Computed values

Q: What does r²SCAN+rVV10 with HSE06 band edges give for the cubic ZnSe(110)/1:2 ordered perovskite Ba3MgNb2O9(11-20) heterojunction?
A: The valence-band offset (ZnSe minus Ba3MgNb2O9) is 2.27 eV and the conduction-band offset (ZnSe minus Ba3MgNb2O9) is 0.354 eV.

Task: estimate the r²SCAN+rVV10 result for Pm-3m BaSnO3(100) on Pm-3m UO3(100).
Answer: work of separation W_sep 1.40 J/m2, minimum interfacial distance 2.20 Å and interfacial dipole shift -3.40 eV